Simulation summary

Al(CH3)3 adsorbed on Rh(211) precovered with 1.7 hfac per nm², 1.78 nm² cell, hfac: hexafluoroacetylacetonate; RPBE//rev-vdW-DF2 (remark: the same calculation in rev-vdW-DF2 missed its lab check on clean surfaces; the layer rearranges into a higher form than its reference, and a lower one may exist; an adsorbed state may be short-lived; it may split as it lands; the layer has a lower arrangement that the search missed; the search may have missed a lower arrangement of the layer; the clean surface's cell may differ in width); change in adsorption energy relative to the clean surface (positive = weaker binding) 1.25 eV
atomic I adsorbed on Ru(0001) precovered with 1.3 dmbd per nm², 1.59 nm² cell, dmbd: 2,3-dimethylbutadiene; optB88-vdW//rev-vdW-DF2 (remark: the same calculation in rev-vdW-DF2 missed its lab check on clean surfaces; the clean surface's cell may differ in width); change in adsorption energy relative to the clean surface (positive = weaker binding) 0.10 eV